First-principles data

With r2SCAN, we obtain for the hcp Ru(0001) / Pmmn Cu3Al(100) junction (listed from the bottom up, matched at 4:1 surface cells, strained by up to 2.6%, close-packed rows parallel) (remark: an idealized interface) an interlayer spacing (between the lower Ru and the upper Cu3Al) of 2.19 Å, a shortest Ru-Al distance (between the lower Ru and the upper Cu3Al) of 2.65 Å and a shortest Ru-Cu distance (between the lower Ru and the upper Cu3Al) of 2.66 Å.
Calculations on the bcc Mo(110) / 6 atomic planes of Ta-terminated anti-CdI2-type Ta2N(0001) / bcc Mo(110) junction (listed from the bottom up, matched at 9:8:9 surface cells, strained by up to 2.5%, close-packed rows parallel) with r2SCAN (remark: an idealized interface) yield an interlayer spacing (between the lower Mo and the Ta2N) of 2.34 Å, a shortest Mo-N distance (between the lower Mo and the Ta2N) of 3.72 Å and a shortest Mo-Ta distance (between the lower Mo and the Ta2N) of 2.73 Å.
With r2SCAN, we obtain for the bcc Mo(110) / C11b Re2Al(103) junction (listed from the bottom up, matched at 6:2 surface cells, strained by up to 2.8%, close-packed rows parallel) (remark: an idealized interface) an interlayer spacing (between the lower Mo and the upper Re2Al) of 2.21 Å, a shortest Mo-Al distance (between the lower Mo and the upper Re2Al) of 2.72 Å and a shortest Mo-Re distance (between the lower Mo and the upper Re2Al) of 2.64 Å.
With r2SCAN, we obtain for the bcc Ta(110) / bcc Mo(110) junction (listed from the bottom up, strained by up to 2.4%, close-packed rows parallel) (remark: an idealized interface) an interlayer spacing (between the lower Ta and the upper Mo) of 2.25 Å and a shortest Ta-Mo distance (between the lower Ta and the upper Mo) of 2.77 Å.
Calculations on the N-terminated rock-salt TaN(111) / hcp Ru(0001) junction (listed from the bottom up, matched at 3:4 surface cells, strained by up to 0.2%, each crystal's close-packed rows turned from the last one's by 30°) with r2SCAN (remark: an idealized interface) yield an interlayer spacing (between the lower TaN and the upper Ru) of 1.98 Å, a shortest N-Ru distance (between the lower TaN and the upper Ru) of 2.12 Å and a shortest Ta-Ru distance (between the lower TaN and the upper Ru) of 2.76 Å.
With r2SCAN, we obtain for the L12 Al3Sc(111) / 7 atomic planes of N-terminated rock-salt TaN(111) / L12 Al3Sc(111) junction (listed from the bottom up, matched at 4:13:4 surface cells, strained by up to 2.1%, each crystal's close-packed rows turned from the last one's by 14° then 14°, the two leads aligned) (remark: an idealized interface) an interlayer spacing (between the lower Al3Sc and the TaN) of 1.50 Å, a shortest Al-N distance (between the lower Al3Sc and the TaN) of 1.83 Å, a shortest Al-Ta distance (between the lower Al3Sc and the TaN) of 2.90 Å, a shortest Sc-N distance (between the lower Al3Sc and the TaN) of 2.13 Å and a shortest Sc-Ta distance (between the lower Al3Sc and the TaN) of 2.98 Å.
Calculations on N-terminated rock-salt TiN(111), 7 atomic planes thick, sandwiched between MnP-type PtSi(010) (listed from the bottom up, matched at 3:13:3 surface cells, strained by up to 2.8%, each crystal's close-packed rows turned from the last one's by 1° then 1°) with r2SCAN (remark: an idealized interface; a lower structure may exist) yield an interlayer spacing (between the TiN and the upper PtSi) of 1.73 Å, a shortest N-Si distance (between the TiN and the upper PtSi) of 1.72 Å, a shortest N-Pt distance (between the TiN and the upper PtSi) of 2.05 Å, a shortest Ti-Si distance (between the TiN and the upper PtSi) of 2.58 Å and a shortest Ti-Pt distance (between the TiN and the upper PtSi) of 3.07 Å.
Calculations on the (110)-oriented all-bcc W/Mo/W sandwich with a spacer of 7 Mo monolayers (listed from the bottom up, strained by up to 0.4%, close-packed rows parallel) with r2SCAN (remark: an idealized interface) yield an interlayer spacing (between the lower W and the Mo) of 2.23 Å and a shortest W-Mo distance (between the lower W and the Mo) of 2.73 Å.
Calculations on the Mo/TiN/Mo trilayer of bcc Mo(110) and N-terminated rock-salt TiN(111), 7 atomic planes thick (listed from the bottom up, matched at 10:9:10 surface cells, strained by up to 0.9%, close-packed rows parallel) with r2SCAN (remark: an idealized interface) yield an interlayer spacing (between the lower Mo and the TiN) of 1.24 Å, a shortest Mo-N distance (between the lower Mo and the TiN) of 2.07 Å and a shortest Mo-Ti distance (between the lower Mo and the TiN) of 2.90 Å.
Calculations on the fcc copper (111) junction with a 2-atomic-plane hcp ruthenium (0001) liner (listed from the bottom up, matched at 13:12:13 surface cells, strained by up to 1.8%, each crystal's close-packed rows turned from the last one's by 16° then 16°, the two leads aligned) with r2SCAN (remark: an idealized interface) yield an interlayer spacing (between the lower Cu and the Ru) of 2.29 Å and a shortest Cu-Ru distance (between the lower Cu and the Ru) of 2.47 Å.
With r2SCAN, we obtain for the FCC Cu (111) / C11b WSi2 (110) heterostructure (listed from the bottom up, matched at 3:1 surface cells, strained by up to 1.9%, close-packed rows parallel) (remark: an idealized interface) an interlayer spacing (between the lower Cu and the upper WSi2) of 2.14 Å, a shortest Cu-Si distance (between the lower Cu and the upper WSi2) of 2.54 Å and a shortest Cu-W distance (between the lower Cu and the upper WSi2) of 2.69 Å.
Calculations on the FCC Ir (111) / C11b MoSi2 (110) heterostructure (listed from the bottom up, matched at 3:1 surface cells, strained by up to 2.2%, close-packed rows parallel) with r2SCAN (remark: an idealized interface) yield an interlayer spacing (between the lower Ir and the upper MoSi2) of 2.18 Å, a shortest Ir-Si distance (between the lower Ir and the upper MoSi2) of 2.36 Å and a shortest Ir-Mo distance (between the lower Ir and the upper MoSi2) of 2.71 Å.